DFT results

InGa3Al4Sb8 (space group R3m) was studied in MACE-MPA-0+D3(BJ) (machine-learned potential), where its average volume per atom equals 29.5 Å³/atom.